Calculated properties

Task: estimate the rev-vdW-DF2 result for a 2-atom Ru cluster on Si(111), with one H on each top Si atom (lowest form found, including any reaction with the surface) (remark: the same calculation in r2SCAN+rVV10 missed its lab check; an atom lies within the surface; the lowest form lies wholly beneath the top layer; it reacts with the surface, and a lower structure may well be missing).
Answer: −E_form per atom of the adsorbed cluster, relative to isolated adatoms (positive = stable) 0.42 eV and ΔE per atom relative to bulk metal 1.60 eV

Task: estimate the rev-vdW-DF2 result for Mg_4 on clean GaAs(110) (most stable configuration found, no reaction with the surface) (remark: the same calculation in r2SCAN+rVV10 missed its lab check; a larger cell may hold a lower, longer shape; the flat form isn't level).
Answer: −E_form per atom of the adsorbed cluster, relative to isolated adatoms (positive = stable) -0.05 eV, ΔE per atom relative to bulk metal 0.13 eV, cohesive energy per atom of the adsorbed cluster, including its bonding to the surface, vs. free atoms (positive = bound) 1.24 eV and splitting energy into 2-atom + 2-atom adsorbed clusters 0.45 eV

Task: estimate the HSE06+D3(BJ)//r2SCAN+rVV10 result for a cluster of 4 W atoms on a WS₂ monolayer (most stable configuration found, no reaction with the surface) (remark: the same calculation in r2SCAN+rVV10 missed its lab check; the intact adatom is only metastable; rests on an intact structure that is metastable against reacting with the surface).
Answer: −E_form per atom of the adsorbed cluster, relative to isolated adatoms (positive = stable) 2.79 eV

Task: estimate the r2SCAN+rVV10 result for a 4-atom Ti cluster on bare tetragonal W2N(001), of the β-Mo2N type (lowest form found, unreacted with the surface) (remark: this method missed its lab check; the intact adatom is only metastable; rests on an intact structure that is metastable against reacting with the surface; the slab's magnetism may be an artefact; the surface is metastable, as it has a lower form).
Answer: −E_form per atom of the adsorbed cluster, relative to isolated adatoms (positive = stable) 0.43 eV

Task: estimate the r2SCAN+rVV10 result for Ni_2 on clean RuO₂(110) (most stable configuration found, no reaction with the surface) (remark: this method missed its lab check; rests on an intact structure that is metastable against reacting with the surface; the slab's magnetism may be an artefact).
Answer: −E_form per atom of the adsorbed cluster, relative to isolated adatoms (positive = stable) 0.38 eV, single-atom removal energy, referenced to an isolated adatom on the surface 0.76 eV, ΔE per atom relative to bulk metal 1.10 eV and cohesive energy per atom of the adsorbed cluster, including its bonding to the surface, vs. free atoms (positive = bound) 3.75 eV

Task: estimate the DFT (PBEsol) result for Mg_6/β-Si₃N₄(0001) (bare surface) (most stable configuration found, no reaction with the surface) (remark: the same calculation in r2SCAN+rVV10 missed its lab check; the intact adatom is only metastable; the surface is metastable, as it has a lower form; the flat form isn't level).
Answer: −E_form per atom of the adsorbed cluster, relative to isolated adatoms (positive = stable) -0.21 eV

Task: estimate the DFT (PBEsol) result for 3-atom Sb nucleus on an Al(111) substrate (most stable configuration found, no reaction with the surface) (remark: the same calculation in r2SCAN+rVV10 missed its lab check).
Answer: −E_form per atom of the adsorbed cluster, relative to isolated adatoms (positive = stable) -0.12 eV, single-atom removal energy, referenced to an isolated adatom on the surface -0.11 eV and cohesive energy per atom of the adsorbed cluster, including its bonding to the surface, vs. free atoms (positive = bound) 3.44 eV

Task: estimate the DFT (PBEsol) result for Mn2 supported on 4H-SiC(0001) with one H bonded to every surface Si atom (lowest-energy motif found, surface reactions not excluded) (remark: the same calculation in r2SCAN+rVV10 missed its lab check; it reacts with the surface, and a lower structure may well be missing).
Answer: −E_form per atom of the adsorbed cluster, relative to isolated adatoms (positive = stable) 0.68 eV and cohesive energy per atom of the adsorbed cluster, including its bonding to the surface, vs. free atoms (positive = bound) 2.24 eV

Q: What does r2SCAN+rVV10 give for W_6 cluster on the clean m-ZrO₂(1̄11) surface (most stable configuration found, no reaction with the surface) (remark: this method missed its lab check; rests on an intact structure that is metastable against reacting with the surface)?
A: The −E_form per atom of the adsorbed cluster, relative to isolated adatoms (positive = stable) is 3.04 eV, the single-atom removal energy, referenced to an isolated adatom on the surface is 3.79 eV, the ΔE per atom relative to bulk metal is 2.87 eV, the cohesive energy per atom of the adsorbed cluster, including its bonding to the surface, vs. free atoms (positive = bound) is 5.48 eV, the splitting energy into 4-atom + 2-atom adsorbed clusters is 4.50 eV and the splitting energy into 3-atom + 3-atom adsorbed clusters is 4.99 eV.

Task: estimate the rev-vdW-DF2 result for Nb_3 on hydroxylated α-Al₂O₃(0001) (15.3 bridging OH nm⁻²) (most stable configuration found, no reaction with the surface) (remark: the same calculation in r2SCAN+rVV10 missed its lab check; may include a change of the surface itself; rests on an intact structure that is metastable against reacting with the surface).
Answer: −E_form per atom of the adsorbed cluster, relative to isolated adatoms (positive = stable) 2.46 eV, single-atom removal energy, referenced to an isolated adatom on the surface 3.42 eV and ΔE per atom relative to bulk metal 3.41 eV

Q: What does r2SCAN+rVV10 give for a cluster of 5 Nb atoms on a MoSe₂ monolayer (most stable configuration found, no reaction with the surface) (remark: this method missed its lab check)?
A: The −E_form per atom of the adsorbed cluster, relative to isolated adatoms (positive = stable) is 2.06 eV, the single-atom removal energy, referenced to an isolated adatom on the surface is 3.11 eV, the ΔE per atom relative to bulk metal is 2.53 eV and the cohesive energy per atom of the adsorbed cluster, including its bonding to the surface, vs. free atoms (positive = bound) is 4.23 eV.

Q: What does r2SCAN+rVV10 give for Sn 3-mer on clean Ge(100) reconstructed p(2×2) with buckled dimers (most stable configuration found, no reaction with the surface) (remark: this method missed its lab check; the flat form isn't level)?
A: The −E_form per atom of the adsorbed cluster, relative to isolated adatoms (positive = stable) is 0.38 eV, the single-atom removal energy, referenced to an isolated adatom on the surface is 0.45 eV and the cohesive energy per atom of the adsorbed cluster, including its bonding to the surface, vs. free atoms (positive = bound) is 3.57 eV.

Q: What does DFT (PBEsol) give for Nb_3 on clean InP(110) (lowest-energy motif found, surface reactions not excluded) (remark: the same calculation in r2SCAN+rVV10 missed its lab check; may include a change of the surface itself; an atom lies within the surface; it reacts with the surface, and a lower structure may well be missing)?
A: The −E_form per atom of the adsorbed cluster, relative to isolated adatoms (positive = stable) is 0.65 eV.

Task: estimate the rev-vdW-DF2 result for Au_2 on hydroxylated monoclinic HfO₂(1̄11), terminal OH density 2.3 nm⁻², bridging OH density 2.3 nm⁻² (most stable configuration found, no reaction with the surface) (remark: the same calculation in r2SCAN+rVV10 missed its lab check).
Answer: −E_form per atom of the adsorbed cluster, relative to isolated adatoms (positive = stable) 1.22 eV, single-atom removal energy, referenced to an isolated adatom on the surface 2.44 eV, ΔE per atom relative to bulk metal 1.17 eV and cohesive energy per atom of the adsorbed cluster, including its bonding to the surface, vs. free atoms (positive = bound) 2.20 eV

Q: What does RPBE give for a 5-atom Sb cluster on TiN(111) terminated by a complete NH layer at the positions of the next N layer (most stable configuration found, no reaction with the surface) (remark: the same calculation in r2SCAN+rVV10 missed its lab check; the intact adatom is only metastable; another search's cluster is lower in this method; an idealized termination)?
A: The −E_form per atom of the adsorbed cluster, relative to isolated adatoms (positive = stable) is 1.86 eV and the single-atom removal energy, referenced to an isolated adatom on the surface is 1.33 eV.

Task: estimate the RPBE result for Zn_5 on clean TaC(100) (most stable configuration found, no reaction with the surface) (remark: the same calculation in r2SCAN+rVV10 missed its lab check; a larger cell may hold a lower, longer shape).
Answer: −E_form per atom of the adsorbed cluster, relative to isolated adatoms (positive = stable) 0.34 eV, single-atom removal energy, referenced to an isolated adatom on the surface 0.45 eV, ΔE per atom relative to bulk metal 0.31 eV, cohesive energy per atom of the adsorbed cluster, including its bonding to the surface, vs. free atoms (positive = bound) 0.43 eV and splitting energy into 3-atom + 2-atom adsorbed clusters 0.68 eV

Q: What does RPBE give for 6-atom Pd nucleus on a Rh(111) substrate (most stable configuration found, no reaction with the surface) (remark: the same calculation in r2SCAN+rVV10 missed its lab check; a larger cell may hold a lower, longer shape)?
A: The −E_form per atom of the adsorbed cluster, relative to isolated adatoms (positive = stable) is 0.31 eV, the single-atom removal energy, referenced to an isolated adatom on the surface is 0.50 eV, the cohesive energy per atom of the adsorbed cluster, including its bonding to the surface, vs. free atoms (positive = bound) is 2.99 eV, the splitting energy into 4-atom + 2-atom adsorbed clusters is 0.74 eV and the splitting energy into 3-atom + 3-atom adsorbed clusters is 0.75 eV.

Q: What does r2SCAN+rVV10 give for a 4-atom cluster of iron on an α-cristobalite SiO₂(101) slab terminated with 4.9 single silanols nm⁻² (most stable configuration found, no reaction with the surface) (remark: this method missed its lab check; may include a change of the surface itself; rests on an intact structure that is metastable against reacting with the surface)?
A: The −E_form per atom of the adsorbed cluster, relative to isolated adatoms (positive = stable) is 1.39 eV, the single-atom removal energy, referenced to an isolated adatom on the surface is 2.33 eV, the ΔE per atom relative to bulk metal is 2.68 eV, the cohesive energy per atom of the adsorbed cluster, including its bonding to the surface, vs. free atoms (positive = bound) is 2.20 eV and the splitting energy into 2-atom + 2-atom adsorbed clusters is 3.08 eV.

Task: estimate the r2SCAN+rVV10 result for a 2-atom Ta cluster on bare CoSi2(111), ending in a Si-Co-Si trilayer (lowest form found, unreacted with the surface) (remark: this method missed its lab check).
Answer: −E_form per atom of the adsorbed cluster, relative to isolated adatoms (positive = stable) -1.28 eV, single-atom removal energy, referenced to an isolated adatom on the surface -2.56 eV, ΔE per atom relative to bulk metal 0.93 eV and cohesive energy per atom of the adsorbed cluster, including its bonding to the surface, vs. free atoms (positive = bound) 7.38 eV

Task: estimate the r2SCAN+rVV10 result for Nb_4 cluster on the clean distorted cubic TaN(100) surface (most stable configuration found, no reaction with the surface) (remark: this method missed its lab check; rests on an intact structure that is metastable against reacting with the surface; the slab's magnetism may be an artefact; a soft, vacancy-free slab, unlike the real crystal).
Answer: −E_form per atom of the adsorbed cluster, relative to isolated adatoms (positive = stable) 1.52 eV, single-atom removal energy, referenced to an isolated adatom on the surface 2.79 eV, ΔE per atom relative to bulk metal 1.12 eV, cohesive energy per atom of the adsorbed cluster, including its bonding to the surface, vs. free atoms (positive = bound) 5.64 eV and splitting energy into 2-atom + 2-atom adsorbed clusters 2.56 eV

Task: estimate the RPBE result for 3-atom In nucleus on an Ir(111) substrate (most stable configuration found, no reaction with the surface) (remark: the same calculation in r2SCAN+rVV10 missed its lab check).
Answer: −E_form per atom of the adsorbed cluster, relative to isolated adatoms (positive = stable) 0.00 eV, single-atom removal energy, referenced to an isolated adatom on the surface 0.01 eV and cohesive energy per atom of the adsorbed cluster, including its bonding to the surface, vs. free atoms (positive = bound) 2.81 eV

Task: estimate the HSE06+D3(BJ)//r2SCAN+rVV10 result for a 4-atom Ta cluster on monolayer MoTe2 (lowest form found, unreacted with the surface) (remark: the same calculation in r2SCAN+rVV10 missed its lab check; rests on an intact structure that is metastable against reacting with the surface).
Answer: −E_form per atom of the adsorbed cluster, relative to isolated adatoms (positive = stable) 2.51 eV

Q: What does r2SCAN+rVV10 give for a 6-atom silver cluster on the bare (110) surface of rutile TiO₂ (most stable configuration found, no reaction with the surface) (remark: this method missed its lab check; depends on the slab's thickness)?
A: The −E_form per atom of the adsorbed cluster, relative to isolated adatoms (positive = stable) is 1.05 eV, the single-atom removal energy, referenced to an isolated adatom on the surface is 0.92 eV, the ΔE per atom relative to bulk metal is 1.05 eV, the cohesive energy per atom of the adsorbed cluster, including its bonding to the surface, vs. free atoms (positive = bound) is 2.12 eV, the splitting energy into 4-atom + 2-atom adsorbed clusters is 1.15 eV and the splitting energy into 3-atom + 3-atom adsorbed clusters is 0.84 eV.

Q: What does rev-vdW-DF2 give for a cluster of 3 Sn atoms on a single layer of 1T-PtSe₂ (most stable configuration found, no reaction with the surface) (remark: the same calculation in r2SCAN+rVV10 missed its lab check)?
A: The −E_form per atom of the adsorbed cluster, relative to isolated adatoms (positive = stable) is 0.67 eV and the single-atom removal energy, referenced to an isolated adatom on the surface is 1.20 eV.